Simulation summary

Q: What does r2SCAN give for BaPdIn₂ (Cmcm)?
A: The lowest optical phonon at the zone centre (negative if imaginary) is 50.57 cm⁻¹.

Task: estimate the HSE06 result for In₃AlSbAs₃ (Pmm2) (at 2 GPa).
Answer: lowest optical phonon at the zone centre (negative if imaginary) 45.05 cm⁻¹

Task: estimate the HSE06 result for Zn₃S₂Se (R3m).
Answer: volume 21.0 Å³/atom

Task: estimate the PBEsol result for Ti₂PtNiAl₂ (P6̄m2).
Answer: bulk modulus 159 GPa

Task: estimate the HSE06+D3(BJ) result for La₃N₂ (R3̄m).
Answer: lowest optical phonon at the zone centre (negative if imaginary) 67.32 cm⁻¹

Task: estimate the SOGGA result for CaNiCu₂ (R3m).
Answer: volume 17.0 Å³/atom

Task: estimate the r2SCAN+D3(BJ)-ATM result for Bi₈Pd₃Rh (C2/m).
Answer: energy of formation -0.17 eV/atom

Task: estimate the r2SCAN result for GaY2Ag (Fm-3m).
Answer: elastic constant C44 41.89 GPa, Poisson's ratio (Hill average) 0.286, longitudinal speed of sound in a polycrystal 4.388 km/s, transverse speed of sound in a polycrystal 2.404 km/s and elastic Debye temperature 278.9 K

Q: What does r2SCAN give for Mg₂Pb₂SnS₅ (R3m) (+2.4% uniaxial strain along [0001], other dimensions held)?
A: The energy relative to the unstrained cell is 4.507 meV/atom and the uniaxial stress, positive in tension is 2.627 GPa.

Task: estimate the PBEsol result for Mg₃Zn₂O₅ (R3̄m) (-1.6% biaxial strain in the (0001) plane).
Answer: energy relative to the unstrained cell 5.908 meV/atom and mean in-plane stress, positive in tension -6.256 GPa

Task: estimate the PBEsol result for LiO (P4₂/mnm) (at 3 GPa).
Answer: mean electronic relative permittivity 2.647, long-wavelength refractive index (mean over directions) 1.627 and birefringence (extraordinary less ordinary index) -0.150

Task: estimate the r2SCAN result for MgSnO₃ (P2₁/m) (-2.4% uniaxial strain along [010]).
Answer: volume 12.9 Å³/atom